DFT results

Formula	Symmetry	System	Functional	Remark	Result	expt.
single interstitial Sn atom in a-AlN	-	charge 0, mean over cells' lowest sites	DD-PBE0 on r²SCAN geometries	not checked against measurements; a learned potential made the glass; the glass settled further in some cells	incorporation energy relative to an isolated Sn atom -0.52 eV	-
gas-phase dissociative electron attachment e⁻ + ZnMe(OiPr) → ZnMe⁻ + OiPr	-	-	CCSD(T)//ωB97X-D3(BJ)	not checked against measurements	thermochemical reaction threshold ΔE(0 K) 3.20 eV	-
BHCl$_{2}$ adsorbate on Co(0001)	-	-	rev-vdW-DF2	this method missed its lab check on binding energies	harmonic ΔG$_{ads}$ at 200 °C, 10 Pa -0.41 eV; harmonic ΔG$_{ads}$ at 300 °C, 10 Pa -0.16 eV; harmonic ΔG$_{ads}$ at 400 °C, 10 Pa 0.10 eV	-
am-InGaZnO$_{4}$	-	O atom (neighbours In at 2.10 Å (which has 5 O), In at 2.22 Å (6 O), In at 2.24 Å (5 O), In at 2.39 Å (6 O)), defect-free, quenched sample 2, 1 eV broadening, energy scale calibrated to ZnO's measured peak	r²SCAN with a full core hole	such values missed their lab check; a learned potential made the glass	O K-edge XANES onset energy at σ = 0.25 Mb 531.65 eV; absorption-weighted mean photon energy ⟨E⟩ at the O K edge from 528 to 548 eV 538.00 eV; energy of the 1st of 4 peaks in the oxygen K-edge X-ray absorption spectrum 533.2 eV; O K-edge photoabsorption peak location (no. 2 of 4) 537.6 eV; O K-edge XAS peak energy E$_{peak}$ (3rd of 4) 539.7 eV; energy position of peak 4 of 4 in the O K-edge X-ray absorption near-edge structure 546.4 eV	-
bare Mo(110) surface	-	reaction BuPO3H2 → PC4H11O2* + O* (BuPO3H2 = butylphosphonic acid), 1.12 nm² cell	RPBE//r²SCAN+rVV10	not checked against measurements	ΔE$_{r}$ for forming the adsorbed products from the non-interacting reactants, with the surface annealed -1.59 eV	-
a-In–Ga–Zn–O with cation ratio In:Ga:Zn = 5:1:3	-	Zn atom (with a share of the trapped electrons; neighbours O at 1.98, 2.02 and 2.09 Å; nearest metal In at 2.64 Å; 2.36 Å from the defect) at interstitial H (charge -1; as a hydroxyl; nearest metals Zn at 2.4 Å, Zn at 2.5 Å, In at 2.5 Å, In at 2.9 Å and In at 3.3 Å)	LAK ΔSCF on r²SCAN geometries	not checked against measurements; a learned potential made the glass; it may ionize in a larger cell; metals trap two of the electrons, and in HSE06 such forms are almost never as stable as charge +1; includes a lasting rearrangement of the glass; without the cell's charged background, about 0.2 eV higher per unit of positive charge	Zn 2p core-level binding energy shift relative to the Zn average in the defect-free film -0.11 eV	-
PtCl₂(CO)(ads) on PtSi(011) (b < a < c setting) with outermost Si layer	-	-	rev-vdW-DF2	-	total net Bader charge summed over the adsorbate atoms -0.93 e; ΔΦ (after minus before adsorption) at one adsorbate per 1.58 nm² 0.59 eV; top harmonic vibrational frequency of the adsorbed species 2070 cm^-1	-
O on Se's site beside O on Se's site in the same plane in free-standing monolayer 2H-WSe2	-	-	rev-vdW-DF2	-	lowest-energy charge state for a mid-gap Fermi level 0.00 e	-
P-4m2 Si$_{3}$Ge with 2.5×10²⁰ Sn atoms/cm³ occupying 2.08% of the Ge positions	-	ordered alloy, periodic array of neutral dopants, at the undoped r2SCAN lattice, no spin-orbit coupling	TASK on r²SCAN geometries	not checked against measurements	shift of the valence band maximum on doping, referenced to the host atomic cores 0.011 eV; unfolded weight at the valence band edge E$_{v}$ 99 %; Sn character of the VBM 1.4 %; doping-induced conduction band edge shift (aligned at the host cores) -0.003 eV; unfolded spectral weight of the conduction band minimum 100 %; tin character of the conduction band edge 1.0 %	-
2H-WS$_{2}$:Ta (P63/mmc, [Ta] = 5.7×10²⁰ cm⁻³, 3.12% of W sites)	-	bulk layered crystal, periodic array of neutral dopants, at the undoped r2SCAN+rVV10 lattice	r²SCAN on r²SCAN+rVV10 geometries	the same calculation in HSE06 missed its lab check	spin-orbit-induced change in the Drude effective mass of the dopant-free host with the same number of holes in rigid bands 1 %	-
the reaction CHCCHCHC* → CHCCH* + CHC* on Cu(111)	-	-	RPBE//rev-vdW-DF2	not checked against measurements	reaction energy with each species adsorbed separately 1.22 eV	-
bare C54-TiSi2(001)	-	inhibitor layer of (dimethylamino)trimethylsilane (bound by SiMe3(NMe2) → SiC3H9* + C2H6N*), 1.57 nm² cell, 0.6 molecules per nm²	r²SCAN+rVV10	the slab has a lower form	fractional coverage based on van der Waals radii 0.35; largest pinhole diameter 7.8 Å; average height of each molecule's highest atom above the surface 4.3 Å	-
electron-induced cleavage of a free SiCl$_{2}$(OH$_{2}$) molecule into neutral SiCl$_{2}$, the H$_{2}$O⁺ fragment ion and 2 outgoing electrons	-	-	r²SCAN-D4//ωB97X-D3(BJ)	not checked against measurements	thermochemical reaction threshold ΔE(0 K) 12.85 eV	-
Y$_{5}$Si$_{3}$	P6$_{3}$/mcm	-	r2SCAN	-	unit-cell edge length a 8.455 Å; unit-cell parameter c 6.400 Å	a = 8.4, c = 6.3 Å (D8_8)
single interstitial Ga atom in a-Si$_{3}$N$_{4}$	-	mean over cells' lowest sites	HSE06 on r²SCAN geometries	not checked against measurements; a learned potential made the glass; the guest binds to a flaw of the glass in some cells	trap level E$_{t}$ − E$_{v}$ (+/3+) 1.37 eV	-
phosphosilicate glass with one P to eight Si (modelled as Si32P4O74)	-	reaction P-O + H2 → P-H + H-O of one molecule with one P-O bond, at one 1.55 Å bond picked for a low transition state, with the attacked P bonded to 4 O, and the leaving O to 1 P and 1 Si at an angle of 147° to the bond	rev-vdW-DF2 on r²SCAN+rVV10 geometries	barely checked against measurements; the glass is a bond-switching model; probably about 0.2 eV too low, to judge by coupled cluster on molecules; the highest of 2 saddles; the H passes by way of another atom; a higher saddle may lie on the way	TS energy (relative to the isolated molecule and bare glass) 2.04 eV; reaction barrier measured from the molecule's most stable state beside the bond 2.03 eV	-
an isolated pair of neutral Mg and Te atoms	-	lowest electronic state found, classical scattering by the repulsive part of the potential, by centre-of-mass energy	scalar-relativistic PBE0	not checked against measurements	momentum transfer cross-section σ$_{mt}$ at a collision energy of 100 eV 3.83 Å²; momentum transfer cross-section σ$_{mt}$ at a collision energy of 300 eV 2.29 Å²; momentum transfer cross-section σ$_{mt}$ at a collision energy of 1000 eV 1.16 Å²	-
polar orthorhombic (Pca21) HfO2 with In on 6.25% of the cation sites and Ta on 6.25% of the cation sites	-	stress-free, one quasi-random Hf28In2Ta2O64 cell	r²SCAN+rVV10	not checked against measurements	cell parameter a 5.232 Å; unit-cell parameter b 5.013 Å; c lattice parameter 5.045 Å	-
Σ9 (221)[1-10] symmetric tilt grain boundary in bcc Nb	-	-	RPBE	the same calculation in r2SCAN missed its lab check	excess energy of the grain boundary per unit area 1.203 J/m2	-
OH-terminated amorphous HfO$_{2}$ (6.7 OH nm⁻²)	-	C atom (in C4H10Al; bonded to 3 H and C; one of 2 alike) of the adsorbed product of the step O-H* + AlEt3 → O-AlEt2* + C2H6, coverage 0.84 per nm²	PBEsol ΔSCF on r²SCAN+rVV10 geometries	not checked against measurements; one small patch, and a learned potential made the glass; the product may have lower forms	shift in carbon 1s binding energy from that of carbon bonded to 3 H and one C in the gas-phase AlEt3 monomer -1.51 eV	-
gas-phase ion-pair formation e⁻ + RuCpEt → RuEt⁺ (rearranged) + Cp⁻ + e⁻	-	-	PBE0-D3(BJ)//ωB97X-D3(BJ)	not checked against measurements	thermochemical reaction threshold ΔE(0 K) 9.03 eV	-
aqueous conversion of [La(C3H2O4)(H2O)8]⁺ (capped square antiprismatic, singlet, ligand bound by 1 carboxyl O) to [La(C3H2O4)(H2O)6]⁺ (square antiprismatic, singlet, ligand bound by 2 carboxyl O)	-	balanced by liquid water; ligand, in any protonation state: malonate	r²SCAN-D4/SMD//B3LYP-D4 with no outer waters	not checked against measurements	standard Gibbs energy change (ΔG°, 25 °C) -3.4 kJ mol⁻¹	-
pristine Ru(0001)	-	C atom (bonded to 3 C and Ru; one of 2 alike) of intact adsorbed tricarbonyl(2,3-dimethylbutadiene)ruthenium, coverage 0.99 per nm²	r²SCAN ΔSCF on r²SCAN+rVV10 geometries	not checked against measurements; at best metastable, as a reacted form is lower	initial-state part of the C 1s shift (relative to C bonded to 3 C and Ru in gaseous Ru(dmbd)(CO)3, after adding the adsorbate-free surface's work function) 0.74 eV	-
pre-reaction complex of the gas-phase ligand exchange NbBr₅ + AlCl₃ → NbBr₄Cl + AlBrCl₂	-	total electron spin 0	ωB97X-D3(BJ)	-	niobium–bromine distance for the bond that the reaction cleaves 2.63 Å; Mayer bond order of the Nb–Br bond broken in the reaction 0.71; aluminum–chlorine distance for the bond that the reaction cleaves 2.11 Å; Mayer bond order of the Al–Cl bond broken in the reaction 1.11; niobium–chlorine distance for the bond that the reaction forms 4.07 Å; Mayer bond index of the Nb-Cl bond that the reaction creates 0.03	-
the gas-phase oxidative addition Ir(Me-amd)(CO)2 + SiH4 → IrH(Me-amd)(SiH3)(CO)2	-	Me-amd: N,N'-dimethylacetamidinate	PW6B95-D3(BJ)//ωB97X-D3(BJ)	the same calculation in ωB97M-V missed its lab check on activation energies	activation enthalpy at 298 K relative to the separated reactants on the singlet surface 46.2 kJ mol⁻¹	-
zinc-blende InP	F-43m	vacancy of P, charge 0, spin 1/2, about D2d symmetry, nucleus: In with 4 P at 2.56 to 2.57 Å, 4.33 Å from the atom with the most spin, mean of 8 alike	HSE06	this charge is never the stable one; a mean over unlike nuclei or directions; the isotropic part lacks core polarization	isotropic hyperfine coupling constant a$_{iso}$ for ¹¹⁵In 62.6 MHz; axial component of the ¹¹⁵In hyperfine tensor, (A∥ − a$_{iso}$)/2 4.12 MHz	-
CH$_{3}$C(CH$_{2}$)CH$_{3}$ adsorbate on Rh(111)	-	-	RPBE//rev-vdW-DF2	the same calculation in rev-vdW-DF2 missed its lab check	E$_{ads}$ (negative if bound) 0.04 eV; formation energy relative to CH$_{4}$(g) and H$_{2}$(g) 3.71 eV	-
atomic H adsorbed on hydroxylated tetragonal SrTiO3(001), SrO-ended, with 3.3 OH that bridge two Sr and 3.3 lattice OH per nm²	-	coverage 0.83 per nm²	r²SCAN+rVV10	the program warned about an electronic state; a self-trapped state could be lower; the gap nearly closes, so it's sensitive to the cell and method; the real surface's reconstruction is left out; the surface is metastable, as it has a lower form	q$_{ads}$ (Bader, net) 0.59 e; vacuum level shift ΔE$_{vac}$ due to adsorption -0.08 eV; adsorbate spin magnetic moment from Hirshfeld partitioning (absolute value) 0.00 μB	-
CsCl-type RhZn	-	-	r2SCAN	not checked against measurements	closed hole pocket share of the Fermi surface area 100 %	-
non-crystalline Si$_{3}$N$_{4}$ with 4.3 surface NH$_{2}$ and 4.3 surface NH per square nanometer	-	MoCl5 adsorbed on a full inhibitor layer of benzotriazole (bound by benzotriazole + NH2* → C6H4N3* + NH3; 3.4 per nm²), less one molecule per cell,, 1.16 nm² cell	transition-state theory on r²SCAN+rVV10	not checked against measurements; one patch of a glass that a learned potential made; the slab has a lower form; with estimated vibrations	activation energy for molecular desorption from the Arrhenius equation at 400 °C 1.20 eV; log10(ν$_{des}$ / s⁻¹) for desorption of the intact molecule at 400 °C 19.1; common logarithm of k$_{des}$ in s⁻¹ for the molecularly adsorbed species leaving intact at 250 °C 7.5; common logarithm of k$_{des}$ in s⁻¹ for the molecularly adsorbed species leaving intact at 400 °C 10.1; common logarithm of k$_{des}$ in s⁻¹ for the molecularly adsorbed species leaving intact at 550 °C 11.7	-
W(110) with 0.9 Cl per nm² on its terrace	-	etch step *WCl5 + *Cl → WCl6(g) (the W is an adatom, and takes Cl from the terrace), 1.13 nm² cell	r²SCAN+rVV10	the initial surface has a lower form	ZPE(separated products) − ZPE(reactants) 0.00 eV	-
slab model of the monoclinic ZrO$_{2}$ ($\bar{1}$11) surface (P21/c, free-standing, 5 cation layers)	-	at -1.5% biaxial strain, bare	r²SCAN+rVV10	not checked against measurements	surface formation energy (mean of both faces, relative to the equally strained crystal) 1.32 J/m2; energy difference ΔE relative to the undeformed monoclinic (P21/c) bulk crystal 374.9 meV per cation; excess energy of the equally strained parent bulk over the zero-strain bulk monoclinic polymorph (P21/c) 21.0 meV per cation; absolute vacuum-level difference between the two surfaces 0.00 eV	-